{"formula": "InPd3Sr2Ge4", "sg": "P-4m2", "xc": "r2SCAN", "states at the Fermi level per eV per atom of its element (Sr 4d)": 0.34, "states at the Fermi level per eV per atom of its element (Pd 4d)": 0.29, "states at the Fermi level per eV per atom of its element (In 5s)": 0.027, "states at the Fermi level per eV per atom of its element (In 5p)": 0.16, "states at the Fermi level per eV per atom of its element (Ge 4s)": 0.071, "states at the Fermi level per eV per atom of its element (Ge 4p)": 0.51}
{"formula": "Zn3IrBa", "sg": "P4/nmm", "xc": "r2SCAN", "nearest neighbours (Ir–Zn) [Å]": 2.43, "nearest neighbours (Ba–Zn) [Å]": 3.44}